DFT results

reaction Al(CH3CH(CH2)CH3)2(hfac)* → Al(CH3CH(CH2)CH3)(hfac)* + CH3CH(CH2)CH3* on Al/Cu-terminated θ-CuAl2(101), hfac: hexafluoroacetylacetonate by r2SCAN+rVV10//rev-vdW-DF2 (remark: the same calculation in rev-vdW-DF2 missed its lab check; the surface itself rearranges; the barrier may be far too high, as the top wasn't joined to the reactant; no saddle, as the path falls straight to the products; further bonds break past the saddle) => energy of the proposed path's top above the adsorbed reactant 0.30 eV
BH3(a) → BH2(a) + H(a) on the Ir(211) surface with a preadsorbed boron density of 3.7 atoms/nm², 1.09 nm² cell by rev-vdW-DF2 (remark: this method missed its lab check on clean surfaces' barriers; a bond is so stretched that an adsorbate may be little more than its pieces; an adsorbed state may be short-lived; no saddle was found on the path; the top lies below the separated reactants or products) => energy of the proposed path's top above the adsorbed reactant 0.10 eV
loss of one I atom from adsorbed SiF2I to the Si/Ti-terminated Ti5Si3(0001) surface, leaving SiF2* and I* by RPBE//rev-vdW-DF2 (remark: the program warned about an electronic state; the barrier may be far too high, as the top wasn't joined to the reactant; no saddle, as the path falls straight to the products) => energy of the proposed path's top above the adsorbed reactant 0.66 eV
reaction Co(iPr-amd)2* → Co(iPr-amd)* + iPr-amd* on Co/Si-terminated CoSi(100), iPr-amd: N,N'-diisopropylacetamidinate by RPBE//rev-vdW-DF2 (remark: close to its periodic image, so may depend on the cell's size; may be bound too weakly, as this method favours another spin; no saddle was found on the path) => energy of the proposed path's top above the adsorbed reactant 0.00 eV, energy of the proposed path's top relative to the gas-phase reactant -0.25 eV
the reaction SiH2I2* → SiH2I* + I* on Si-terminated C54-TiSi2(111) precovered with 4.4 CH3CH(CH3)O per nm², 1.36 nm² cell by rev-vdW-DF2 (remark: this method missed its lab check on clean surfaces' barriers; the surface itself rearranges; the layer rearranges into a lower form than its reference; an adsorbed state may be short-lived; the layer has a lower arrangement that the search missed; counts from the reactant's rearranged layer; the top may be too high, as its layer is in a higher form than the reactant's; the search may have missed a lower arrangement of the layer; getting through the layer probably has a higher barrier; no saddle, and the path may rise further) => energy of the proposed path's top above the adsorbed reactant 1.23 eV
surface reaction Si3H8(a) → SiH3SiH2(a) + SiH3(a) on Si-terminated Mo3Si(110) with I preadsorbed at 5.9 atoms nm⁻², 1.35 nm² cell by optB88-vdW//rev-vdW-DF2 (remark: the same calculation in rev-vdW-DF2 missed its lab check on clean surfaces' barriers; it may split as it lands; the layer rearranges into a higher form than its reference, and a lower one may exist; no saddle, and the path may rise further) => energy of the proposed path's top above the adsorbed reactant 1.74 eV
the reaction AlH3(N(CH3)3)* → AlH3* + N(CH3)3* on Al-terminated γ-TiAl(110) precovered with 6.6 I per nm², 1.37 nm² cell by RPBE//rev-vdW-DF2 (remark: the layer rearranges into a higher form than its reference, and a lower one may exist; it may split as it lands; the surface itself rearranges; may include a further rebuilding of the surface; no saddle, and the path may rise further; the reactant is unbound in this method, so this means little) => energy of the proposed path's top above the adsorbed reactant 0.55 eV
reaction AlCpI2* → AlCpI* + I* on Al/Ir-terminated IrAl(110) by r2SCAN+rVV10//rev-vdW-DF2 (remark: the same calculation in rev-vdW-DF2 missed its lab check; an adsorbate's ring lies on the surface, and has nearly left its metal; no saddle was found on the path) => energy of the proposed path's top above the adsorbed reactant 0.30 eV